DFT results

With HSE, we obtain for Cr at the Zr position in cubic barium zirconate in Pm-3m (substituted fraction x = 1/8) (remark: doubtful) a calculated largest E_g near the Fermi energy of 2.068 eV. Experimentally, undoped BaZrO3 (cubic perovskite, Pm-3m) has a band gap of 5.3 eV.

Calculations on the (110) facet of BaNOY in Pca2_1 (10.9 Å thin film) with HSE yield a surface energy per unit area of 0.65 J m⁻².